restructured amorphous SiO₂ bearing OH groups, of which 1.4 per nm² have been replaced with fluorine, in-plane supercell area: 1.45 nm2 by rev-vdW-DF2//r2SCAN+rVV10 (remark: one patch of a glass that a learned potential made) -> shift of the vacuum level from the unmodified surface (against the potential deep in the slab) 0.38 eV
the gas-phase dissociation C2H4 → CH2 + CH2, parent molecule: ethylene by B2GP-PLYP-D3(BJ)//ωB97X-D3(BJ) (remark: not checked against measurements) -> bond dissociation energy at 0 K 7.33 eV
P42/nmc tetragonal ZrO₂, Sc on 6.25% of cation sites, compensating O vacancies on 1.56% of O sites, in-plane lattice fixed to the polar phase's (001) plane at -2% biaxial strain, most stable orientation of this phase, one Zr₃₀Sc₂O₆₃ special quasirandom structure by r2SCAN+rVV10 (remark: not checked against measurements) -> calculated band gap (counting any defect levels) 4.44 eV
Ge(100)(2×1) with two H atoms per dimer (one on each Ge), etch step (*Ge)GeF3 + HCl(g) → *GeH + GeClF3(g) (HCl breaking the last Ge-Ge back bond; once the site has reacted with 2 HF), lateral cell size: 1.28 nm² by rev-vdW-DF2//r2SCAN+rVV10 (remark: r2SCAN+rVV10 missed its lab check on barriers; other bonds change too) -> activation barrier (from the adsorbed state) 1.55 eV, transition-state energy (relative to the separated reactants) 1.27 eV